Computed values

With r2SCAN+rVV10 with HSE06 band edges, we obtain for R-3m PdCoO2(0001) on P21/m ZrS3(001) (remark: this method failed a lab check: a barrier's change between two metals on one substrate) an electron barrier height of 0.52 eV and a hole barrier height of 1.45 eV. With r2SCAN+rVV10, we obtain for ZnTe(110)/Si2N2O(100) a minimum interfacial distance of 1.83 Å. Calculations on SmRh(110)/Ga7Te10(01-12) with r2SCAN+rVV10 yield a minimum interfacial distance of 2.40 Å and an interface dipole barrier of -1.34 eV. Calculations on P63/mmc Ti(0001) on P63/mmc Ti2AlC(0001) with r2SCAN+rVV10 yield a work of separation per unit area of 4.40 J/m^2, a minimum interfacial distance of 2.69 Å and a V_CPD of -0.14 eV. With r2SCAN+rVV10 with HSE06 band edges, we obtain for Ti5Si3(10-10) on a Bi2Ti4O11(100) substrate (remark: this method failed a lab check: a barrier's change between two metals on one substrate) an electron barrier height of 0.47 eV and a hole barrier height of 3.09 eV. Calculations on I41/amd TiO2(112) on Pnma Sb2Se3(100) with r2SCAN+rVV10 with HSE06 band edges yield a valence band offset of TiO2 with respect to Sb2Se3 of -2.80 eV and a conduction band offset of TiO2 with respect to Sb2Se3 of -0.55 eV. Experiment gives the interface of TiO2 with Sb2Se3 a conduction band offset of 0.74 eV (Sb2Se3's edge is the higher, film, from valence band offset and separately derived band gaps, HAXPES Kraut method). With r2SCAN+rVV10 with HSE06 band edges, we obtain for Pt(001) on top of antifluorite-type Li2O(110) an electron barrier height of 3.81 eV. With r2SCAN with HSE06 band edges, we obtain for a Sn3Hf gate electrode on ZrO2 (remark: a learned potential made the glass; doubtful) a hole barrier height of 3.962 eV. Calculations on Zr3Si(110)/AlP(110) with r2SCAN+rVV10 yield a minimum interfacial distance of 2.50 Å and an interface dipole barrier of -0.89 eV. Calculations on AcH2(110)/MgGeP2(001) with r2SCAN+rVV10 yield a minimum interfacial distance of 1.92 Å. Calculations on Mo3Mn on amorphous ZrO2 with r2SCAN (remark: a learned potential made the glass) yield a Φm,vac (separated metal slab) of 4.153 eV and a work of separation W_sep without relaxation of 2.926 J/m^2. With r2SCAN+rVV10, we obtain for NiAl(110) on top of MnP-type PtSi(210) an equilibrium interfacial distance d0 of 1.79 Å.